Compound; Space group; Case; Method; Remark; Result
rhombohedral ZnHgSSe; No. 160; +1.5% biaxial strain in the (0001) plane; DFT (PBEsol); -; "strain energy per atom 3.103 meV/atom; mean biaxial stress (tension positive) 1.552 GPa"
Ruddlesden–Popper Nb₂SrLi₂O₇; No. 63; -1% uniaxial strain along [010]; DFT (PBEsol); -; "strain energy per atom 0.874 meV/atom; uniaxial normal stress (compression negative) -2.253 GPa"
monoclinic HfSiO₄; No. 3; -2.25% uniaxial strain along [010], other dimensions held; DFT (PBEsol); -; "strain energy per atom 4.077 meV/atom; uniaxial normal stress (compression negative) -2.796 GPa"
Ga2TeSe; P3m1; +1.6% biaxial strain in the (0001) plane, other dimensions held; r2SCAN+D3(BJ); -; "strain energy per atom 4.339 meV/atom; mean biaxial stress (tension positive) 1.664 GPa"
monoclinic GeSi₂O₆; No. 5; +1% biaxial strain in the (100) plane; rigid-ion Morse (force field); -; "strain energy per atom 0.538 meV/atom; mean biaxial stress (tension positive) 0.643 GPa"
MoWNb₂S₆Se₂; -; ultrathin sheet, -0.75% biaxial strain in its plane; GFN1-xTB (tight binding); -; "strain energy per atom 0.694 meV/atom; avg. in-plane σ_2D (tension > 0) -0.708 N/m"
Cu5Zn8; I-43m; -1% biaxial strain in the (001) plane; DFT (PBE); -; "strain energy per atom 1.842 meV/atom; mean biaxial stress (tension positive) -1.950 GPa"
rhombohedral Al₂AsSb; No. 160; +1.6% biaxial strain in the (10-10) plane; DFT (PBEsol); -; "strain energy per atom 4.834 meV/atom; mean biaxial stress (tension positive) 1.862 GPa"
Pb2TiHfO6; Pmm2; -2% biaxial strain in the (001) plane; PET-OMat-S (machine-learned potential); -; "strain energy per atom 4.768 meV/atom; mean biaxial stress (tension positive) -2.214 GPa"
orthorhombic Co₁₂Nb₃Ta; No. 25; -2.4% uniaxial strain along [010]; SevenNet-0 (machine-learned potential); -; "strain energy per atom 2.952 meV/atom; uniaxial normal stress (compression negative) -3.428 GPa"
hexagonal Mo₇WN₈; No. 187; -3% uniaxial strain along [1-100]; DFT (PBEsol); -; "strain energy per atom 16.46 meV/atom; uniaxial normal stress (compression negative) -17.70 GPa"
monoclinic CrMo₂NbN₄; No. 10; +0.75% uniaxial strain along [100]; PET-OMat-S (machine-learned potential); -; "strain energy per atom 0.630 meV/atom; uniaxial normal stress (compression negative) 2.694 GPa"
beta-GaInO₃; -; +1.5% biaxial strain in the (010) plane; PET-OMat-S (machine-learned potential); -; "strain energy per atom 4.312 meV/atom; mean biaxial stress (tension positive) 3.545 GPa"
rhombohedral Hg₅S₃SeTe; No. 160; -4.5% biaxial strain in the (0001) plane; CHGNet 0.3.0 (machine-learned potential); -; "strain energy per atom 15.38 meV/atom; mean biaxial stress (tension positive) -1.689 GPa"
zinc-blende ZnSe; No. 216; -3% biaxial strain in the (001) plane; r2SCAN meta-GGA; -; "strain energy per atom 12.03 meV/atom; mean biaxial stress (tension positive) -2.748 GPa"
monoclinic NbTaY₂O₈; No. 5; +2.4% uniaxial strain along [100]; DFT (PBEsol); -; "strain energy per atom 3.409 meV/atom; uniaxial normal stress (compression negative) 3.651 GPa"
CdZnSeTe; P3m1; -1% biaxial strain in the (0001) plane; DFT (PBEsol); -; "strain energy per atom 1.651 meV/atom; mean biaxial stress (tension positive) -0.837 GPa"
tetragonal Ga₂AlP₃; No. 119; +3% biaxial strain in the (001) plane, other dimensions held; GFN1-xTB (tight binding); -; "strain energy per atom 17.99 meV/atom; mean biaxial stress (tension positive) 4.057 GPa"
orthorhombic Al₅GaAs₆; No. 25; -3% biaxial strain in the (001) plane; GFN1-xTB (tight binding); -; "strain energy per atom 10.95 meV/atom; mean biaxial stress (tension positive) -2.787 GPa"
Si5CGe4; R3m; +2% biaxial strain in the (0001) plane; SevenNet-0 (machine-learned potential); -; "strain energy per atom 4.346 meV/atom; mean biaxial stress (tension positive) 1.811 GPa"
NiAgAl2; R3m; +3% biaxial strain in the (0001) plane, other dimensions held; DFT (PBE); doubtful; strain energy per atom 17.41 meV/atom
kieserite-type H₂FeSO₅; -; +0.75% shear strain between [100] and [010]; SevenNet-0 (machine-learned potential); not the ground state; "strain energy per atom 0.044 meV/atom; shearing stress 0.180 GPa"
ReSSe; P-1; -1% biaxial strain in the (001) plane; PET-OMat-S+D3(BJ) (machine-learned potential); -; "strain energy per atom 3.409 meV/atom; mean biaxial stress (tension positive) -2.860 GPa"
monoclinic Ga₂FeMnF₁₀; No. 12; +1.5% biaxial strain in the (001) plane; DFT (PBE); doubtful; strain energy per atom 2.188 meV/atom